When SiI(CH3)3 on Mo(110) is calculated with detailed balance with unit sticking on r2SCAN+rVV10//rev-vdW-DF2 (remark: the same calculation in rev-vdW-DF2 missed its lab check on binding energies), the log10 k_des(200 °C) in s⁻¹ is 3.4, the log10 k_des(300 °C) in s⁻¹ is 5.5 and the log10 k_des(400 °C) in s⁻¹ is 7.0.